Computed values

Task: estimate the r²SCAN+rVV10 result for the Th3P4 (110) [I-43d]/AlSb (110) [F-43m] interface.
Answer: work of separation 1.27 J/m², shortest film–substrate distance 2.30 Å and potential step due to the interface dipole -0.50 eV

Q: What does r²SCAN+rVV10 give for I-42d CuAlTe2(110) on F-43m BAs(110)?
A: The work of separation is 0.73 J/m², the shortest film–substrate distance is 1.99 Å and the potential step due to the interface dipole is -0.52 eV.